DFT results

crystal & symmetry & system & theory & result \\
\hline
HgMgS$_{2}$ & #115 & 2 GPa & PBEsol & length of lattice vector a 4.082 Å; cell parameter along the c axis 5.559 Å; ρ 5.181 g/cm^3; nearest-neighbor distance averaged over all atoms 2.445 Å; minimum first-shell coordination distance d$_{min}$ of Mg 2.419 Å; longest Mg–X distance (X = first-shell neighbor) 2.419 Å \\
Mg$_{2}$Ti$_{3}$ & #166 & - & r2SCAN & magnetic moment per atom 0.44 Bohr magnetons per atom \\